Calculated properties

Q: What does G0W0 with the Wannier-Mott model (from r2SCAN) give for GeInSe₃ in R-3 (remark: with the binding by the Wannier-Mott model)?
A: The G0W0-BSE energy of the first direct exciton is 1.93 eV.

Q: What does G0W0 with the Wannier-Mott model (from r2SCAN) give for BCLi in P6₃/mmc (remark: with the binding by the Wannier-Mott model)?
A: The G0W0-BSE energy of the first direct exciton is 2.05 eV.

Task: estimate the G0W0 with the Bethe-Salpeter equation (from r2SCAN) result for Al₄B₆O₁₅ in R3.
Answer: G0W0-BSE energy of the first direct exciton 8.09 eV and calculated binding energy of the exciton associated with the optical gap 1.49 eV

Task: estimate the G0W0 with the Bethe-Salpeter equation (from r2SCAN) result for Ba3SrSn2O6 in P-3m1.
Answer: G0W0-BSE energy of the first direct exciton 3.36 eV and calculated binding energy of the exciton associated with the optical gap 0.52 eV

Q: What does G0W0 with the Bethe-Salpeter equation (from r2SCAN) give for La₂O₆W in I-42m?
A: The G0W0-BSE energy of the first direct exciton is 5.34 eV and the calculated binding energy of the exciton associated with the optical gap is 1.25 eV.

Q: What does G0W0 with the Wannier-Mott model (from r2SCAN) give for N₂SrZn₂ in P-3m1?
A: The G0W0-BSE energy of the first direct exciton is 1.63 eV.

Task: estimate the G0W0 with the Wannier-Mott model (from r2SCAN) result for B₂Se₇Tl₂ in C2/c (remark: with the binding by the Wannier-Mott model).
Answer: G0W0-BSE energy of the first direct exciton 2.44 eV

Q: What does G0W0 with the Bethe-Salpeter equation (from r2SCAN) give for ZnGaAlO4 in Imma?
A: The G0W0-BSE energy of the first direct exciton is 5.77 eV and the calculated binding energy of the exciton associated with the optical gap is 0.32 eV.

Q: What does G0W0 with the Bethe-Salpeter equation (from r2SCAN) give for beta-Al₂O₅Ti?
A: The G0W0-BSE energy of the first direct exciton is 4.71 eV and the calculated binding energy of the exciton associated with the optical gap is 1.25 eV.

Q: What does G0W0 with the Bethe-Salpeter equation (from r2SCAN) give for S₃Zr in P2₁/m?
A: The G0W0-BSE energy of the first direct exciton is 2.09 eV and the calculated binding energy of the exciton associated with the optical gap is 0.25 eV.

Q: What does G0W0 with the Bethe-Salpeter equation (from r2SCAN) give for K₂S₅Sn₂ in C2/c?
A: The G0W0-BSE energy of the first direct exciton is 2.60 eV and the lowest singlet exciton binding energy based on G0W0 quasiparticle energies is 0.402 eV.

Q: What does G0W0 with the Bethe-Salpeter equation (from r2SCAN) give for N₆WZr₃ in Cmc2₁?
A: The G0W0-BSE energy of the first direct exciton is 2.66 eV and the lowest singlet exciton binding energy based on G0W0 quasiparticle energies is 0.222 eV.

Task: estimate the G0W0 with the Wannier-Mott model (from r2SCAN) result for GeLiSbTe₃ in P3m1 (remark: with the binding by the Wannier-Mott model).
Answer: G0W0-BSE energy of the first direct exciton 1.17 eV

Q: What does G0W0 with the Wannier-Mott model (from r2SCAN) give for Ba₂SrTe₇Th in Imm2?
A: The G0W0-BSE energy of the first direct exciton is 1.05 eV.

Task: estimate the G0W0 with the Bethe-Salpeter equation (from r2SCAN) result for Hf3SiO8 in I-42m.
Answer: G0W0-BSE energy of the first direct exciton 6.22 eV and calculated binding energy of the exciton associated with the optical gap 0.94 eV

Q: What does G0W0 with the Bethe-Salpeter equation (from r2SCAN) give for wurtzite-derived N₄WZn₃?
A: The G0W0-BSE energy of the first direct exciton is 3.75 eV and the calculated binding energy of the exciton associated with the optical gap is 0.27 eV.